{"formula": "Ta", "sg": "Im3̄m", "case": "antimony diffusion via vacancies, on Ta's site, paired with a vacancy of Ta", "xc": "RPBE on r2SCAN geometries", "remark": "not checked against measurements", "activation energy for migration in three dimensions [eV]": 0.96, "maximum saddle-point energy of the dopant-moving jumps, with the lowest dopant–vacancy pair as zero [eV]": 0.48, "Eb(solute–vacancy), with Eb > 0 for attraction [eV]": 0.48}
{"formula": "fluorinated anatase TiO₂(101) bearing F at 5.2 terminal and 5.2 bridging sites per nm²", "case": "surface O atom (bonded to 2 Ti; 3.5 Å below the adsorbate-free surface's top heavy atom) beside intact adsorbed acetylacetone (enol), coverage 0.86 per nm²", "xc": "HSE06 ΔSCF on r2SCAN+rVV10 geometries", "remark": "its lab check passed, but had no case like this; a bond of the surface opens", "EB(O 1s) (adsorbate-free surface E_vac = 0, calibrated to one experimental line) [eV]": 537.17, "O 1s relative binding energy (substrate line set to zero) [eV]": -0.37}
{"formula": "*CH₃C(O)₂CHC(CH₃)O → *CH₃C(O)₂CHC(CH₂)O + *H over Ir(100)", "xc": "r2SCAN+rVV10//rev-vdW-DF2", "remark": "not checked against measurements", "reaction energy relative to isolated adsorbed species, without coadsorbate interactions [eV]": -0.85}
{"formula": "a Si dangling bond (backed by two Si and one O) near the interface of HfO2 on Si(001)", "case": "0.6 Å into the Si from interface 2, the lower (001) face of Si against HfO2, total charge 0, reaction: among the atoms of Si• + HF, a step that breaks Hf-F and O-Hf and forms Si-F", "xc": "r2SCAN+rVV10", "remark": "one path at one site in one model; the reactants have a lower arrangement; not checked against measurements", "formation energy of the initial state from the neutral dangling bond and gas-phase HF [eV]": -0.84}